Calculated properties

We ran r²SCAN on r²SCAN+rVV10 geometries on a Ti atom (in C12H21O2Ti; bonded to 2 O and 5 C, and to O of the surface) of the adsorbed product of the step O-H* + Ti(C5Me5)(OMe)3 → O-Ti(C5Me5)(OMe)2* + MeOH on hydroxylated anatase TiO2(001) surface (4.7 terminal OH/nm²) (coverage 0.78 per nm²) (remark: the real surface's full reconstruction is left out; the product may have lower forms) and found that its Bader charge on Ti in the ground state is 2.08 e, its atoms-in-molecules (AIM) charge on Ti with the core vacancy present and its charge counted is 1.82 e and its Bader electron gain ΔN of the adsorbate in response to core ionization (overestimates the transferred charge) is 0.24.